Simulation summary

Compound; Space group; System; Functional; Remark; Result
Si3As4; P-43m; -; DFT-r2SCAN; -; "Poisson's ratio (Hill average) 0.215; longitudinal speed of sound in a polycrystal 5.511 km/s; transverse speed of sound in a polycrystal 3.321 km/s; elastic Debye temperature 392.6 K"
MgIr2O6 (magnesium iridium oxide); Cmmm; -; r2SCAN+rVV10; doubtful: it includes the strain energy of another functional's geometry; energy of formation -1.37 eV per atom
Na2PdBr6 (sodium palladium bromide); R-3; -; HSE06+D3(BJ); -; volume 26.1 Å³ per atom
C16H20S2; P-1; under an applied pressure of 1 GPa; HSE06+D3(BJ); -; calculated band gap 3.29 eV
K2TaBr6; Fm-3m; -; DFT (LDA); -; energy of formation -1.56 eV per atom
Ni5RuAl6; Cmmm; -; DFT-PBEsol; -; volume 12.0 Å³ per atom
C2H2N2Se; Pnma; -; HSE06+D3(BJ); -; "calculated smallest direct gap 2.623 eV; hole mass (harmonic mean over directions) 3.023 m_e"
Ta-In compound Ta3In2; R-3m; under an applied pressure of 2 GPa; MVS; -; density of states within about 0.2 eV of the Fermi level 0.546 states/eV per atom
Mg-Ti-Rh-Zn compound MgTiRh4Zn2; P4/mmm; applied [100]–[001] shear of +2.4%; PET-OMAD-S (machine-learned potential); -; "energy relative to the unstrained cell 2.425 meV/atom; shear stress 2.369 GPa"
PbIr2S6 (lead iridium sulfide); P-31m; -; r2SCAN-L; doubtful: it includes the strain energy of another functional's geometry; energy of formation -0.30 eV per atom
Na2H11PO8; Pmn21; -1.5% uniaxial strain along [100]; PET-OMat-S+D3(BJ) (machine-learned potential); -; lowest optical phonon at the zone centre (negative if imaginary) 59.05 cm⁻¹
IrInF6 (iridium indium fluoride); R-3m; -; optB88-vdW; -; mean electron mass 1.15 electron masses
LaYAsSb; R3m; -; HISS; -; volume 29.6 Å³ per atom
Fe-Co compound Fe2Co5; Immm; -; DFT-r2SCAN; -; "density of states within about 0.2 eV of the Fermi level 0.696 states/eV per atom; spin polarisation near the Fermi level -63.35 %; largest spin moment on one atom 2.792 μB"
VMo3S7Se; Cm; -1% uniaxial strain along [001]; GFN1-xTB (tight binding); -; density of states within about 0.4 eV of the Fermi level 0.554 states/eV per atom
SrZnBiF; P4/nmm; +1.5% biaxial strain in the (001) plane; r2SCAN+SOC; -; volume 23.1 Å³ per atom
BaSrAl4Te4Se4; C222; -; mBJ; -; calculated smallest direct gap 3.131 eV
Ti6CrSb2 (titanium chromium antimonide); Amm2; -; DFT-PBEsol; -; longest distance from Sb to its first shell of neighbours 2.824 Å
Ir-Ni-Cu-Al compound IrNiCuAl2; P3m1; under an applied pressure of 3 GPa; LAK; -; density of states within about 0.2 eV of the Fermi level 0.427 states/eV per atom
SiO2; P2_12_12_1; (010) biaxial strain, ε = -1%; BEEF-vdW; -; hole mass (harmonic mean over directions) 1.991 m_e
MgHCl; P6_3/mmc; -; GW (G0W0@PBE); -; calculated band gap 5.59 eV
ordered Mg0.5Zn0.5Pd; P4/mmm; ordering with P4/mmm symmetry, 67% of pairs unlike; DFT-HSE06; doubtful: the k-mesh, or the interpolation on it, may be too coarse; density of states within about 0.4 eV of the Fermi level 0.220 states/eV per atom
Sc2Ni2Ge3; Cmcm; -; DFT-PBEsol; -; "density of states within about 0.4 eV of the Fermi level 0.456 states/eV per atom; shear modulus (Hill average) 75.93 GPa; Young's modulus (Hill average) 190.1 GPa; Poisson's ratio (Hill average) 0.252; longitudinal speed of sound in a polycrystal 5.918 km/s; transverse speed of sound in a polycrystal 3.408 km/s"
C2N2O6S2; C2/c; under an applied pressure of 6 GPa; rVV10; -; mean electron mass 2.37 electron masses
Y5AgSe8 (yttrium silver selenide); I-4; -; mBJ; -; calculated smallest direct gap 2.123 eV
NaHCl2; Pnnm; [010] axis strained by +4.5%, remaining dimensions unchanged; SCAN; -; calculated smallest direct gap 6.097 eV
W-Ag-Co-Cu compound WAgCoCu; F-43m; -; MACE-MPA-0 (machine-learned potential); -; energy of formation 0.60 eV per atom
NbCrSe5 (niobium chromium selenide); P2_1/m; -; r2SCAN+rVV10; -; volume 21.7 Å³ per atom
CdI3 (cadmium iodide); C2; (100) biaxial strain, ε = +2.4%; DFT-r2SCAN; -; "longest distance from I to its first shell of neighbours 2.937 Å; strain normal to the (100) plane -0.242 %"
ordered Ge0.4Si0.6; Imma; -; MACE-MPA-0 (machine-learned potential); -; energy of formation 0.02 eV per atom
In2Al4As5Bi; P3m1; -; DFT-r2SCAN; -; volume 26.1 Å³ per atom
HfNF; R-3m; -; SevenNet-0 (machine-learned potential); -; energy of formation -2.57 eV per atom